{"compound": "triclinic Tl2GeS3", "space_group": "P-1", "system": "(110) face", "method": "DFT-r2SCAN", "surface energy [J/m^2]": 0.1}